amorphous In-Ga-Zn oxide (In:Ga:Zn = 1:3:2), O atom (bonded to 1 In, 1 Ga and 2 Zn; 3.79 Å from the defect) at interstitial H (charge -1; as a hydroxyl; nearest metals Ga at 2.5 Å, Zn at 2.5 Å, Zn at 2.6 Å, Ga at 2.7 Å and In at 2.9 Å)
functional: LAK on r²SCAN geometries
remark: such values missed their lab check; a learned potential made the glass; metals trap two of the electrons, and in HSE06 such forms are almost never as stable as charge +1; includes a lasting rearrangement of the glass
nuclear quadrupole coupling constant C_Q of ¹⁷O: -4.02 MHz

decomposition of CH3CHCH* into CH3CCH* and H* over Ni/Si-terminated NiSi(010) (lattice constants ordered b < a < c)
functional: r²SCAN+rVV10//rev-vdW-DF2
remark: not checked against measurements
reaction energy with each species adsorbed separately: -0.22 eV

the reaction CH3OH* → CH3O* + H* on Ru(0001) precovered with 2.9 CH2CHCH2 per nm², 1.02 nm² cell
functional: RPBE//rev-vdW-DF2
remark: it binds differently on the clean surface
change in apparent activation energy relative to the clean surface, both measured from the gas phase: 0.25 eV

rutile O2Sn, point defect Al_Sn, charge state 0, 1 unpaired electron, defect density 1e20 cm⁻³, isotropic average
functional: r²SCAN + T-matrix and Boltzmann transport
remark: this method missed its lab check; leaves out scattering by the defect's spin or reorientation; sensitive to a small gap between the defect's levels
relative reduction in κph (300 K): 32 %
increase in inverse thermal conductivity at 300 K: 9.8 m K/kW

O vacancy with added NH near the a-La2O3/a-SiO2 interface, 0.5 Å from interface 1 on the amorphous La2O3 side
functional: DFT-r2SCAN
remark: one site in one model; this method missed its lab check
d(N-H), q = 0: 1.020 Å
harmonic N-H stretch wavenumber, charge state 0: 3446 cm⁻¹
anharmonic ν(N-H), q = 0: 3294 cm⁻¹
harmonic ω(N-D) at charge state 0: 2518 cm⁻¹
N-D local vibrational mode (LVM) frequency with anharmonic correction, charge state 0: 2436 cm⁻¹

added Rh atom in a-Nb2O5, defect charge 0, energetically preferred site of each cell, arithmetic mean over cells
functional: DD-PBE0 on r²SCAN geometries
remark: not checked against measurements; a learned potential made the glass; an electronic state is unsure; the glass settled further in some cells
dissolution energy with respect to a free Rh atom: -2.75 eV

amorphous InZnO_x (In/Zn = 2/1), O atom (bonded to 2 In and 1 Zn; to 3 In and 1 Zn without the defect; 1.93 Å from the defect) at an O vacancy (charge +2; the missing O was bonded to 4 In and 1 Zn; nearest metals In at 2.3 Å, In at 2.3 Å, Zn at 2.4 Å, In at 2.4 Å and In at 2.5 Å)
functional: LAK on r²SCAN geometries
remark: such values missed their lab check; a learned potential made the glass
nuclear quadrupole coupling constant C_Q of ¹⁷O: 4.26 MHz

monoclinic HfO2 (space group P21/c), Ta on Hf's site next to interstitial N, charge 0, on the O site with 3 Hf at 2.04 to 2.14 Å, atom: O with 1 N at 1.49 Å, 1 Ta at 2.02 Å and 2 Hf at 2.18 to 2.67 Å, part of the defect
functional: HSE06 ΔSCF on r²SCAN geometries
remark: such values missed their lab check
O 1s binding energy minus its site-averaged value in the defect-free lattice: 1.39 eV

β-N4Si3, point defect Se_N, charge -2, spin 1/2, on the N site with 3 Si at a mean 1.74 Å, about C1 symmetry, nucleus: Si with 4 N at 1.69 to 1.75 Å, 5.53 Å from the atom with the most spin
functional: DD-PBE0 on HSE06 geometries
remark: this charge is never the stable one
Voronoi spin population of the atom: 0.005 electrons

Mo(CH2CHCHCH2)3 adsorbed on Mo(110) precovered with 9.1 CO per nm², 1.75 nm² cell
functional: optB88-vdW//rev-vdW-DF2
remark: the same calculation in rev-vdW-DF2 missed its lab check on clean surfaces; the program warned about an electronic state; includes a transfer of charge that depends on the cell, and is probably overstated
energy of adsorption (negative = exothermic): -1.34 eV

otherwise H-covered AlN(0001), reaction GeH4(g) + NH2* → NH(GeH3)* + H2(g) (exchange with a surface group; the two bonds swap partners) at a surface Al atom, H on three top atoms in four, a neighbouring Al bears H, 1.00 nm² cell
functional: transition-state theory on ωB97M-V//r²SCAN+rVV10
remark: not checked against measurements; a higher saddle may lie on the way; a lower path may exist; the surface rearranged as it relaxed
log10 of the number of barrier crossings per second per free site from the gas at 1 Torr, 1100 °C: -6.5
log10 of the number of barrier crossings per second per free site from the gas at 1 Torr, 1350 °C: -4.8
log10 of the number of barrier crossings per second per free site from the gas at 1 Torr, 1600 °C: -3.6
log10 k (s⁻¹) for barrier crossing from the adsorbed state, 1100 °C: -0.7
log10 k (s⁻¹) for barrier crossing from the adsorbed state, 1350 °C: 1.3
log10 k (s⁻¹) for barrier crossing from the adsorbed state, 1600 °C: 2.8

tetragonal N3Ta4 (space group I4/mmm, tetragonal), Au hopping between interstitial positions, vacancy-ordered rock-salt structure
functional: DFT-r2SCAN
net Bader charge of the Au atom in the transition state: -1.24 e
μ(Au) at the transition state: 0 μB
relaxation volume at the saddle point: 25.3 Å^3
minimum Au-Ta distance at the transition state: 2.31 Å
minimum Au-N distance at the transition state: 2.64 Å

aqueous-phase scission of the silicon–germanium bond in SiH3-GeH3 (a molecular model for SiGe) by the NH2O⁻ ion, plus 3 explicit H2O, etchant conc. 1 M, proceeding associatively
functional: DLPNO-CCSD(T)/CBS//B3LYP-D4 plus ωB97M-V/SMD solvation
remark: this method missed its lab check
reactant-complex free energy at 25 °C, referenced to the free reactants: 30.0 kJ mol⁻¹
activation free energy from the separated reactants to the first transition state (Si–O bond formation) at 25 °C: 35.0 kJ mol⁻¹
ΔG of the first intermediate (adduct) vs. separated reactants at 25 °C: 1.6 kJ mol⁻¹
G_rel of intermediate 2 after bond scission and attachment of a new group to the center (25 °C, reference: separated reactants): 6.7 kJ mol⁻¹
free energy of the H-transfer transition state TS3 relative to the isolated reactants at 25 °C: 48.6 kJ mol⁻¹
G(product complex) − G(separated reactants) at 25 °C: -60.5 kJ mol⁻¹

monoclinic O2Zr (space group P2_1/c, monoclinic), point defect Te_O, charge +1, spin 1/2, on the O site with 3 Zr at a mean 2.09 Å, about C1 symmetry, nucleus: Zr with 6 O at 2.04 to 2.31 Å and 1 Te at 2.71 Å, 2.71 Å from the atom with the most spin
functional: DFT-HSE06
remark: this charge is never the stable one; the isotropic part is numerically unsure by about 3 MHz; the isotropic part lacks core polarization
⁹¹Zr principal hyperfine coupling constant of smallest magnitude: -46.0 MHz
⁹¹Zr hyperfine interaction tensor eigenvalue of second-largest magnitude: -49.7 MHz
⁹¹Zr principal hyperfine coupling constant of largest magnitude: -89.2 MHz

cubic ordered Ga0.25Al0.75P (space group P-43m, cubic), point defect Hf_Ga, ordered phase of the alloy
functional: DFT-r2SCAN
Bader charge of the Hf atom in charge state +1: 1.96 e

an As dangling bond (backed by one As, one Ga and one In) with added SH near the interface of Al2O3 on As-terminated In0.5Ga0.5As(001), 0.9 Å into the In0.5Ga0.5As from interface 1, the upper As-terminated (001) face of In0.5Ga0.5As against Al2O3
functional: HISS
remark: one site in one model; the site was built around H, so may be tight; a lower structure may be missing; the passivant also bonds to other atoms; not checked against measurements
passivation reaction energy (negative if exothermic) exchanging atoms with orthorhombic S8 and H2 molecules (Fermi level at mid-gap of In0.5Ga0.5As): -0.91 eV
passivation reaction energy (negative if exothermic) from H2S, releasing 1/2 H2, Fermi level at mid-gap of In0.5Ga0.5As: -0.41 eV

amorphous Al2O3 between TaN(001) electrodes, Al atom (bonded to 6 O at 1.85 to 2.18 Å; 3.8 Å into the amorphous Al2O3 from the electrode's outer plane) in a stack
functional: LAK ΔSCF on r²SCAN geometries
remark: atoms' shifts narrowly missed their lab check; one small model of the interface; the stack has a lower, rebuilt form; the shift's zero is unsure by a few tenths of an eV; the frozen core made Al's shifts 12% off in test molecules
Al 2p XPS chemical shift referenced to the average binding energy of amorphous Al2O3 sites 3 to 5.5 Å from the metal: -0.21 eV

MgO (space group Fm-3m), B on Mg's site next to Li on Mg's site, charge +1, spin 1/2, about Cs symmetry, nucleus: O with 6 Mg at 2.08 to 2.14 Å, 2.89 Å from the atom with the most spin, mean of 2 alike
functional: DFT-HSE06
remark: HSE06, which gave the structure, may spread the hole too far
integrated p spin density inside the atomic PAW sphere: 0.032 electrons

Ti(CH3)Cl on the Si/Ti-terminated C54 TiSi2(131) surface (a < b < c setting)
functional: rev-vdW-DF2
remark: this method missed its lab check
formation energy relative to Ti(s), CH4(g), HCl(g) and H2(g): -3.06 eV

amorphous InGaO_x (In/Ga = 2/1), O atom (bonded to 3 In and 1 Ga at 1.95 to 2.22 Å), defect-free, melt-quenched sample 7
functional: r²SCAN with semicore states
remark: such values missed their lab check; a learned potential made the glass
nuclear quadrupole coupling constant C_Q of ¹⁷O: -1.89 MHz

ordered Hf0.5Zr0.5O2 (space group Pc, monoclinic), point defect Zn_Hf, polar orthorhombic phase, Hf and Zr in alternate (001) planes, charge -1, spin 1/2, about C1 symmetry, nucleus: Zn with 6 O at 2.09 to 2.26 Å, part of the defect, 2.09 Å from the atom with the most spin
functional: r²SCAN on HSE06 geometries
remark: this charge is never the stable one; the sign means little, as η is near 1
quadrupole coupling constant of ⁶⁷Zn: -9.64 MHz

reaction AlH(CH3)2* → AlH(CH3)* + CH3* on Al/Ni-terminated NiAl(110) precovered with 2.4 dmap per nm², 1.64 nm² cell, dmap: 1-dimethylamino-2-propoxide
functional: rev-vdW-DF2
remark: this method puts whole depositions too far uphill; the layer rearranges into a higher form than its reference, and a lower one may exist; an adsorbed state may be short-lived; the layer rearranges into a lower form than its reference; the layer has a lower arrangement that the search missed
reaction energy with each species adsorbed separately: -0.29 eV

cubic AlOs (space group Pm-3m, cubic), free-standing [110] NW (diameter 0.8 nm), modeled as a periodic Al8Os8 cell of 16 atoms
functional: PBEsol on rescaled r²SCAN geometries
remark: not checked against measurements; partly reconstructed from the ideal cut
excess energy with respect to bulk at 0 K: 1.208 eV atom⁻¹
effective surface energy γ_eff at 0 K (excess energy per nominal area): 2.90 J m-2

amorphous In-Ga-Zn-O (In:Ga:Zn = 2:1:3), O atom (bonded to 3 In at 2.10 to 2.23 Å), defect-free, melt-quenched sample 3
functional: r²SCAN with semicore states
remark: such values missed their lab check; a learned potential made the glass
nuclear quadrupole coupling constant C_Q of ¹⁷O: 2.30 MHz